## single Ga atom on free-standing monolayer 1H-WS2 with a single W vacancy, at the relaxed adatom position
r2SCAN+rVV10 results
remark: this method missed its lab check
out-of-plane distance from the center plane of the sheet: 0.00 Å